First-principles data

evGW0@r2SCAN predicts that orthorhombic SnSi3 in Pmmn, no. 59 ((010) plane strained biaxially by -2.25%) (remark: doubtful) has a computed E_g^dir of 0.624 eV.